Simulation summary

crystal & space group & theory & bulk elastic modulus [GPa] \\
\hline
Al2SiTe & C2/m & r2SCAN+rVV10 & 37 \\
CsSbSe2 & P21/c & r2SCAN+rVV10 & 19 \\
CaSb3 & P-1 & r²SCAN & 35 \\
ordered HgTe0.8Se0.2 & I-4 & r2SCAN+rVV10 & 45 \\
CdPrPO & R-3m & r2SCAN+rVV10 & 93 \\
Ni7Co4Fe & P-1 & r²SCAN & 215 \\
Zr2TiN & P63/mmc & r²SCAN & 133 \\
MnZn3S4 & I-42m & r2SCAN+U & 74 \\
Sb3O4Cl & P2/c & r2SCAN+rVV10 & 43 \\
SnNi4Sc & F-43m & r²SCAN & 167 \\
ordered AlSe0.75S0.25 & P63mc & r2SCAN+rVV10 & 32 \\
Pd2ScCa & P4/mmm & r²SCAN & 79 \\